Calculated properties

DFT (LDA) predicts that HfSn2S2Se4 (P3m1) has an average electron effective mass of 0.40 m_0.